Calculated properties

Calculations on a surface Zn atom (bonded to 4 O; 2.6 Å below the surface's top heavy atom; one of 8 alike) of hydroxylated wurtzite ZnO(10-10), with 3.0 terminal OH, 3.0 bridging OH and 3.0 H2O per nm² with HSE06 ΔSCF on r²SCAN+rVV10 geometries yield a core-level Zn 2p3/2 binding-energy shift (relative to the substrate's own line) of 0.23 eV.
Calculations on a surface Zn atom (bonded to 4 O; 1.7 Å below the adsorbate-free surface's top heavy atom) beside reacted ZnMe2 (split into CH3Zn (on O) and CH3 (on In)) on bare a-InGaZnO4 (adsorbed at a surface density of 0.86 × 10¹⁴ per cm²) with HSE06 ΔSCF on r²SCAN+rVV10 geometries (remark: its lab check passed, but had no case like this; one small patch, and a learned potential made the glass; other products may be lower) yield a core-level Zn 2p3/2 binding-energy shift (relative to the substrate's own line) of 0.35 eV.